Simulation summary

LAK + Landauer transport run on Cu at the symmetric tilt GB in hcp Ru with boundary plane (11-21) and tilt axis [1-100], Ru-site substitution, solute areal density 1.19 nm⁻² (remark: the same calculation in r2SCAN missed its lab check on pure metals' clean boundaries; may not be converged) finished: impurity-induced excess boundary resistance (resistance × area) = 0.065 fΩ m², AR = 0.462 fΩ m², mean reflection coefficient for electrons = 42.0 %, areal Landauer conductance = 0.9092 ×10¹⁵ S/m²
r²SCAN run on WSi2 (space group I4/mmm), C11b structure, under a constant hydrostatic tension of 2 GPa, in tension along [001], other stresses relaxed, stress and strain counted from the hydrostatic state finished: ΔV/V0 at 1% tensile strain = 0.7 %, ΔV/V0 at 2.5% tensile strain = 1.7 %, ΔV/V0 at 5% tensile strain = 3.3 %, ΔV/V0 at 7.5% tensile strain = 5.0 %
ωB97M-V//ωB97X-D3(BJ) run on gas-phase ion-pair dissociation e⁻ + PtBr3 → PtBr2⁺ + Br⁻ + e⁻ (remark: not checked against measurements; a ground state's spin is unsure) finished: thermodynamic threshold energy at 0 K = 8.32 eV
HSE06 on r2SCAN geometries run on amorphous In-Ga-Zn oxide (In:Ga:Zn = 5:1:3), O atom (bonded to 3 In and 1 Zn; 3.56 Å from the defect) at interstitial H (charge +1; as a hydroxyl; nearest metals In at 2.5 Å, In at 2.5 Å, In at 3.0 Å, In at 3.0 Å and In at 3.0 Å) (remark: such values missed their lab check; a learned potential made the glass) finished: NQCC C_Q for ¹⁷O = 2.81 MHz
transition-state theory on optB88-vdW//r2SCAN+rVV10 run on TiN (100), bare, reaction [C5H4N]* + Mo(NtBu)2(NMe2)2 → NMe2* + [C5H4N]Mo(NtBu)2(NMe2)* (Mo(NtBu)2(NMe2)2 = bis(tert-butylimido)bis(dimethylamido)molybdenum) at a full inhibitor layer of pyridine (bound by pyridine → C5H4N* + ½ H2; 4.5 per nm²), in-plane cell area 1.78 nm², pressure of the gas 10 Pa (remark: not checked against measurements; from a constrained structure, not a true saddle; with estimated vibrations) finished: log10 of the first-order rate constant for reaction of the adsorbed species, in s⁻¹, at 250 °C = -42.4
HSE run on diamond cubic silicon (space group Fd-3m), Ga-Li pair (Ga_Si–Li_i), most stable configuration of each charge state finished: relaxation volume ΔV_rel of the 0 charge state = 8.8 Å³, formation energy sensitivity to equibiaxial tensile strain in the (001) plane for the defect with charge 0, ∂E_form/∂ε = -67 meV/%, rate of change of the formation energy with uniaxial-stress tensile strain along [110], q = 0, lowest value over orientations = -34 meV/%, maximum ∂E_form/∂ε over orientations, uniaxial tension along [110] with lateral relaxation, charge state 0 = -28 meV/%
r2SCAN+rVV10 run on Sr:HfO2 in the antipolar Pbca phase, 3.12 cation% Sr, with compensating V_O on 1.56% of O sites, fully relaxed, single Hf31SrO63 SQS (remark: not checked against measurements) finished: relative energy with respect to the ferroelectric Pca2_1 phase = -19.2 meV per formula unit
binary-encounter-Bethe (BEB) theory on Hartree-Fock orbitals with an ωB97M-V threshold run on gaseous PCl2(OSiMe3), name: dichloro(trimethylsiloxy)phosphine (remark: not checked against measurements) finished: rate coefficient for ionization by electron impact (Maxwell–Boltzmann distribution, k_BT_e = 2 eV) = 3.4e-16 m³/s, rate coefficient for ionization by electron impact (Maxwell–Boltzmann distribution, k_BT_e = 3 eV) = 3.2e-15 m³/s, rate coefficient for ionization by electron impact (Maxwell–Boltzmann distribution, k_BT_e = 5 eV) = 2.4e-14 m³/s, rate coefficient for ionization by electron impact (Maxwell–Boltzmann distribution, k_BT_e = 10 eV) = 1.4e-13 m³/s
r2SCAN+rVV10 run on a 3-atom Ag cluster on bare TaC(100), unreacted with the surface (remark: this method missed its lab check) finished: energy of the heaped or upright form less the flat-lying form = 0.40 eV
HSE06 on r2SCAN geometries run on a-In-Zn-O (cation ratio In:Zn = 1:3), O atom (bonded to 1 In and 3 Zn; 2.70 Å from the defect) at interstitial H (charge -1; as a hydroxyl; nearest metals In at 2.3 Å, Zn at 2.4 Å, Zn at 2.6 Å, In at 2.7 Å and Zn at 2.7 Å) (remark: such values missed their lab check; a learned potential made the glass; it may ionize in a larger cell; metals trap two of the electrons, and in HSE06 such forms are almost never as stable as charge +1) finished: NQCC C_Q for ¹⁷O = -1.61 MHz
transition-state theory on rev-vdW-DF2//r2SCAN+rVV10 (no better than guessing on published processes) run on bare Si0.5Ge0.5(100), with buckled dimers (p(2×2)) versus amorphous SiO2 with 4.1 OH per nm², initial uptake of SiHCl3 with no inhibitor, precursor gas at 10 Pa (remark: this method missed its lab check on sticking probabilities; first steps on ideal surfaces, not a film's selectivity; one patch of a glass that a learned potential made; the limits are for a further step that takes 1 s or no time; the slab has a lower form; this approach missed its lab check on selectivity) finished: lower limit of log10 of the uptake-rate selectivity for bare SiGe over SiO2 at 600 °C = 1.2, log10 uptake rate ratio (bare SiGe over SiO2, 600 °C, upper bound) = 3.2
scalar-relativistic r2SCAN run on an isolated pair of neutral Sr and La atoms, lowest electronic state found, the interaction energy over the bare nuclei's repulsion (remark: not checked against measurements; r2SCAN's free La atom has a configuration that isn't the lowest in CCSD(T)) finished: interatomic screening function at 3 Å separation = -5.01e-05
transition-state theory on r2SCAN+rVV10 (no better than guessing on published processes) run on pristine TiN(100) against an amorphous SiO2 surface carrying 4.1 OH groups per nm², initial uptake of bis(tert-butylimido)bis(dimethylamido)molybdenum after the inhibitor butylphosphonic acid (100 Pa; a full layer wherever it stays), precursor gas at 10 Pa (remark: this method missed its lab check on sticking probabilities; first steps on ideal surfaces, not a film's selectivity; one patch of a glass that a learned potential made; the slab has a lower form; this approach missed its lab check on selectivity; uptake on SiO2 is rough; uptake on TiN(100) is rough) finished: log10 of the uptake rate on TiN(100) over that on SiO2 at 150 °C = -110.7, log10 of the uptake rate on TiN(100) over that on SiO2 at 250 °C = -89.6, log10 of the uptake rate on TiN(100) over that on SiO2 at 350 °C = -75.2
PBE0-D3(BJ) on r2SCAN+rVV10 geometries run on vitreous Al3O3N, reaction Al-N + H2O → Al-OH + H-N of one molecule with one Al-N bond, local environment of one typical 1.82 Å bond: 2 O and 2 N around the attacked Al, 4 Al around the leaving N, whose remaining bonds make 106°, 115° and 127° with that bond (remark: not checked against measurements; a learned potential made the glass; other bonds change too; the search is unsure in glasses with a metal) finished: energy of the unreacted molecule adjacent to the bond vs. the isolated molecule and guest-free glass = 0.32 eV
DFT-LDA run on polar orthorhombic (Pca21) Hf0.5Zr0.5O2 with Ce on 12.5% of the cation sites, stress-free, one quasi-random Hf14Zr14Ce4O64 cell, single domain, axis 1 the long one and 3 along the polarization as counted from fluorite (remark: not checked against measurements) finished: piezoelectric charge constant d33 = -3.6 pm/V, piezoelectric charge constant d31 = -0.3 pm/V, piezoelectric charge constant d32 = -2.0 pm/V, piezoelectric charge constant d15 = -0.7 pm/V, piezoelectric charge constant d24 = 9.0 pm/V, film piezoelectric modulus d33,f under substrate clamping, along c = -4.51 pm/V
ωB97M-V//ωB97X-D3(BJ) run on gaseous HfCp(OH)3, name: (cyclopentadienyl)trihydroxohafnium (remark: not checked against measurements) finished: vertical ionisation energy (VIE) = 9.06 eV, adiabatic ionization potential = 8.26 eV
r2SCAN ΔSCF on r2SCAN+rVV10 geometries run on bare, unpassivated (-111) surface of the monoclinic polymorph of ZrO2, Si atom (in C3H9Si; bonded to 3 C, and to O of the surface) of reacted SiMe3(NHSiMe3) (split into C3H9Si (on O) and C3H10NSi (on Zr)), adsorbate coverage of 0.75 per nm² (remark: not checked against measurements; other products may be lower) finished: core-level Si 2p3/2 binding-energy shift (relative to Si bonded to N and 3 C in gaseous SiMe3(NHSiMe3)) = -0.06 eV, initial-state part of the Si 2p3/2 shift (relative to Si bonded to N and 3 C in gaseous SiMe3(NHSiMe3)) = 0.94 eV, final-state (screening) part of the Si 2p3/2 shift (relative to Si bonded to N and 3 C in gaseous SiMe3(NHSiMe3)) = -1.00 eV
LDA on r2SCAN+rVV10 geometries run on Al in place of Hf paired with a vacancy of O at the 180° domain wall on (110) in polar orthorhombic (Pca21) Hf0.5Zr0.5O2, with the tetragonal pattern reversed and the polar layers in register, cations ordered in planes that alternate along c, charge +1, defect at (0, 0, 0) and (0.25, -0.25, -0.25) of the non-polar parent's cell, 3-fold O site, one defect per 74 Å² of wall (remark: not checked against measurements; uncorrected for its images' field, which can attract the wall; the defect changes its form as the wall passes) finished: absolute difference in defect energy between the two domains = 0.634 eV
rev-vdW-DF2 run on sublimation of solid Nb2I10 to gaseous Nb2I10, molecular solid crystallizing in P-1, primitive cell containing 1 formula unit (remark: this method missed its lab check on differences between like compounds; this functional's sublimation energies depend on the pseudopotentials) finished: ΔE_sub (static, no vibrations) = 224.0 kJ mol⁻¹, heat of sublimation at 298 K = 219.1 kJ mol⁻¹, E_coh (relative to isolated molecules at the in-crystal geometry) = 226.4 kJ mol⁻¹, negative of the monomer deformation energy in the crystal (−E_def) = -2.4 kJ mol⁻¹
RPBE//rev-vdW-DF2 run on decomposition of surface-bound CHCHO to surface-bound C2H2 and oxygen adatom on Mo(111) finished: reaction barrier measured from the adsorbed reactant = 0.96 eV
scalar-relativistic r2SCAN run on single gas-phase pair of neutral Sr atoms, lowest electronic state found, unrestricted calculation finished: excess of α over β electrons at an interatomic distance of 1.8 Å = 2, excess of α over β electrons at an interatomic distance of 2 Å = 2, excess of α over β electrons at an interatomic distance of 2.2 Å = 2, excess of α over β electrons at an interatomic distance of 2.4 Å = 2, excess of α over β electrons at an interatomic distance of 2.6 Å = 2, excess of α over β electrons at an interatomic distance of 2.8 Å = 2
r²SCAN run on copper (Cu) (space group Fm-3m), Mo_Cu-H_i pair, supercell of 108 sites, pair distance 4.04 Å, 1 shared host neighbour, H with 6 neighbouring Cu (remark: not checked against measurements) finished: Eb (positive if bound) = 0.049 eV
r2SCAN (VASP) run on germanium (Ge) (space group Fd-3m), aluminum at a substitutional germanium site at the extrinsic stacking fault on the (111) plane, q = 0, including its carrier, as in heavily doped material finished: Bader charge of Al at the site nearest the fault plane = 1.8 e, minimum Al–Ge separation for the site nearest the fault plane = 2.447 Å, distance of the Al atom from its nominal position when occupying the site nearest the fault plane = 0.01 Å, aluminum Bader net charge away from the fault (bulk-like site) = 1.8 e, d_min(Al–Ge) far from the fault = 2.453 Å, off-center displacement of Al far from the fault = 0.00 Å
r²SCAN run on the Σ17 (410)[001] symmetric tilt grain boundary in fcc Al (remark: not checked against measurements) finished: interfacial work of separation = 1.64 J/m^2
PBE0-D3(BJ)//ωB97X-D3(BJ) run on gaseous Al(SH)2, name: bis(sulfanyl)aluminium (remark: not checked against measurements) finished: vertical ionisation energy (VIE) = 8.07 eV, adiabatic ionization potential = 7.24 eV, electron affinity (vertical) = 1.43 eV, adiabatic electron affinity = 1.88 eV, vertical detachment energy (VDE) of the anion = 2.22 eV
ωB97M-V//r2SCAN+rVV10 run on Si2H6 on β-Si3N4(0001) (6.0 F/nm², 6.0 NH/nm²), 0.67 intact molecules per nm² (remark: not checked against measurements) finished: adsorption energy E_ads (negative = exothermic) = -0.40 eV
CCSD(T)//ωB97X-D3(BJ) run on dissociative electron capture by gaseous NF2Cl to give NF2⁻ and atomic chlorine (remark: not checked against measurements) finished: thermodynamic threshold energy at 0 K = 0.39 eV
ωB97M-V//ωB97X-D3(BJ) run on gaseous Co(acac)⁻, quartet, anion of: (acetylacetonato)cobalt (remark: the doublet is spin-contaminated, so the true gap may differ much) finished: ΔE_elec (doublet − quartet) = 0.34 eV
r²SCAN run on amorphous multicomponent oxide with In, Ga and Zn cations in a mole ratio of 2:1:1, In atom (bonded to 6 O; 3.84 Å from the defect) at an O vacancy holding two H (charge +2; as one H on metal and a hydroxyl; the missing O was bonded to 2 In and 2 Zn; nearest metals Zn at 1.9 Å, In at 2.2 Å, In at 2.2 Å, Zn at 2.6 Å and Zn at 3.5 Å) (remark: such values missed their lab check, which had only other elements; a learned potential made the glass) finished: ¹¹⁵In quadrupolar coupling constant C_Q = -108 MHz, electric-field-gradient (EFG) asymmetry η = 0.78
r²SCAN run on amorphous InGaZnO4 of low density (5.53 g/cm³), O atom (bonded to 2 Ga and 1 Zn; 3.41 Å from the defect) at interstitial H (charge -1; as a hydroxyl; nearest metals Zn at 2.3 Å, In at 2.5 Å, In at 2.6 Å, In at 3.0 Å and Ga at 3.5 Å) (remark: not checked against measurements; a learned potential made the glass; metals trap two of the electrons, and in HSE06 such forms are almost never as stable as charge +1; includes a lasting rearrangement of the glass; without the cell's charged background, about 0.2 eV higher per unit of positive charge; with the core hole its sign may differ) finished: O 1s BE shift (initial state only) vs. mean O BE of the defect-free film = 0.11 eV, ΔEB(O 1s, initial state) with respect to the same site in the defect-free cell = -0.04 eV
harmonic transition-state theory on rev-vdW-DF2 run on reaction CoCp(CO)2* + O* → CoCp(CO)* + CO2* on Co(0001) (remark: this method missed its lab check on barriers; only an estimate, as no saddle converged) finished: common logarithm of the rate constant of the forward reaction in s⁻¹ per site, at 200 °C and unit coverages = 3.2, common logarithm of the rate constant of the forward reaction in s⁻¹ per site, at 300 °C and unit coverages = 5.0, common logarithm of the rate constant of the forward reaction in s⁻¹ per site, at 400 °C and unit coverages = 6.2, log10 of the reverse rate coefficient in s⁻¹ per surface site at 300 °C, for unit coverages of the reacting species = 10.2
r2SCAN+rVV10 run on HCl adsorbate on the (110) face of chlorinated rutile TiO2, 2.6 terminal Cl/nm² and 2.6 bridging Cl/nm², 0.87 intact molecules per nm² finished: net atoms-in-molecules (Bader) charge on the adsorbate = -0.03 e, adsorption-induced vacuum level shift = -0.04 eV